Calculated properties

Formula & Method & Result \\
\hline
V2AlC(0001)/PbI2(0001) [4H polytype] interface & r2SCAN+rVV10 & shortest distance across 2.61 Å; interface dipole 0.00505 eV \\
TiSb2(101)/AgInO2(01-12) interface & r2SCAN+rVV10 & shortest distance across 1.88 Å; interface dipole -0.0728 eV \\
P63/mmc Cd(10-10) on F-43m LiZnN(110) & r2SCAN+rVV10 & shortest distance across 2.28 Å; interface dipole 0.894 eV \\
Fm-3m TiN(100) on P4/ncc Sr3SiO5(101) & r2SCAN+rVV10 & shortest distance across 1.82 Å; interface dipole 1.06 eV \\
Ag2F(10-10)/trigonal Si3N4(10-10) interface & r2SCAN+rVV10 & shortest distance across 1.61 Å; interface dipole -0.0793 eV \\
YN(100)/Sr3GeO(010) interface, lattice match 3 & r2SCAN+rVV10 & shortest distance across 2.18 Å; interface dipole 0.611 eV \\
Si(111)/Ca2Si(100) interface & r2SCAN+rVV10 & shortest distance across 2.50 Å \\
Ti(0001)/YPO4(110) interface & r2SCAN+rVV10 & shortest distance across 2.19 Å; interface dipole 1.43 eV \\